First-principles data

With HSE06, we obtain for Si replacing In, plus added H, near the interface of an amorphous HfO$_2$ layer on amorphous In$_2$O$_3$ (depth in a-In$_2$O$_3$ = 3.1 Å, relative to interface 1) (remark: one site in one model; includes a wider rearrangement of the stack; its depth differs with its charge; not checked against measurements) a binding energy (positive if bound) relative to interstitial H 4.9 Å into the amorphous In2O3 (Fermi level at the VBM of amorphous In2O3) of -0.26 eV and a binding energy (positive if bound) relative to interstitial H 4.9 Å into the amorphous In2O3 (Fermi level at mid-gap of amorphous In2O3) of -0.26 eV.